At the DFT (r2SCAN) level, V$_6$NiP (space group P3) shows a volume of 12.3 Å³ per atom.